Calculated properties

## amorphous SiO2 with a surface OH concentration of 4.1 × 10¹⁴ cm⁻², etch step (*O)3SiF + HF(g) + HF(g) → (*O)2SiF2 + *OH + HF(g) (HF breaking the Si-O back bond, with a second HF as the proton's relay), at a site where one Si atom starts bonded to F at 1.59, O at 1.60, O at 1.62, O at 1.63 Å, 1.45 nm² cell
RPBE//r2SCAN+rVV10 results
remark: r2SCAN+rVV10 missed its lab check on barriers; a higher saddle may lie on the way; one patch of a glass that a learned potential made; one site of one small amorphous model; the reference surface relaxed to a lower form; the surface is metastable, as it has a lower form
activation barrier relative to the adsorbed state: 1.22 eV
TS energy relative to separated reactants: 0.45 eV
backward barrier from the adsorbed product state: 1.41 eV